DFT (PBEsol) predicts that LaPt$_{2}$As$_{2}$ (I4/mmm) has a N(E) within ~0.2 eV of E$_{F}$ of 0.457 states/eV per atom, a G$_{VRH}$ of 34.29 GPa, a modulus of elasticity (Hill average) of 94.96 GPa, a c$_{11}$ of 184.8 GPa, a c$_{12}$ of 112.5 GPa and a c$_{13}$ of 113.2 GPa.
DFT (PBEsol) predicts that CdHf3N4 (Pm-3m) has a formation energy per atom of -1.37 eV/atom.